We ran BEEF-vdW on neutral Zn on the Ti site (Zn(Ti)) in MgTi₂Pt₂CuZn₂ (space group P-4m2, No. 115) (32-atom simulation cell, with respect to the elemental phases) (remark: doubtful: it includes the strain energy of another functional's geometry) and found that its energy of formation is 0.8 eV.